crystal  theory  remark  band offset VBM(bottom layer) − VBM(top layer) [eV]
2D heterostructure MoSeTe/GaS  r2SCAN+rVV10 with HSE06 band edges  this method failed a lab check: barrier for holes  -1.82
2D heterostructure YOI/CdPSe₃  r2SCAN+rVV10 with HSE06 band edges  this method failed a lab check: barrier for holes  0.632